DFT results

amorphous InGaZnO4 (cooled at 3 K/ps), O atom (bonded to 2 In, 1 Ga and 1 Zn; 3.60 Å from the defect) at an O vacancy (charge 0; the missing O was bonded to 3 In and 1 Zn; nearest metals Zn at 1.7 Å, In at 1.8 Å, In at 2.6 Å, In at 3.1 Å and In at 3.3 Å); LAK on r²SCAN geometries (remark: such values missed their lab check; a learned potential made the glass); ¹⁷O quadrupole coupling constant (C_Q): 1.44 MHz